Mg2SiO4 (magnesium orthosilicate) (Cmc2_1, No. 36)
functional: r2SCAN with spin-orbit coupling, ΔSCF
Stokes shift ΔS for Sb³⁺ ions: 1.22 eV